Formula	Space group	Functional	Linear thermal expansion coefficient α_c at 300 K calculated with a machine learning interatomic potential [ppm/K]
ScGe	Cmcm, no. 63	a learned potential, quasi-harmonic to first order, on a structure that the potential relaxed and DFT didn't	12.2
Cu3SiS4	I-42m, no. 121	a learned potential, quasi-harmonic to first order, on a structure that the potential relaxed and DFT didn't	8.1